DFT results

| compound | symmetry | system | functional | lowest static phonon frequency in the supercell at room temperature (SCPH, r2SCAN-corrected potential) [1/cm] | lowest cell-doubling ω_static (SCPH, 300 K, r2SCAN-corrected MLP) [1/cm] | static frequency of the lowest Γ-point optical phonon at room temperature from SCPH with an r2SCAN-corrected potential [1/cm] | anharmonicity score σ^A with quantum zero-point fluctuations at room temperature from SCPH using an r2SCAN-corrected machine-learned potential | SCPH atomic volume at room temperature using an r2SCAN-corrected potential [Å3/atom] | vibrational contribution to the free energy at room temperature by SCPH with an interatomic potential corrected to the r2SCAN level [meV atom⁻¹] |
|---|---|---|---|---|---|---|---|---|---|
| Lu3SeS2 | P-3m1 | temperature: 300 | self-consistent phonons (a learned potential corrected by r2SCAN, on DFT's structure as the potential relaxed it when warm) | 46 | 46 | 80 | 0.24 | 20.45 | -30.6 |
| ScCoSi | Pnma | temperature: 300 | self-consistent phonons (a learned potential corrected by r2SCAN, on DFT's structure as the potential relaxed it when warm) | 90 | 90 | 147 | 0.17 | 14.54 | 15.4 |
| LaRh3P | P4mm | temperature: 300 | self-consistent phonons (a learned potential corrected by r2SCAN, on DFT's structure as the potential relaxed it when warm) | 42 | 54 | 97 | 0.20 | 17.49 | -23.5 |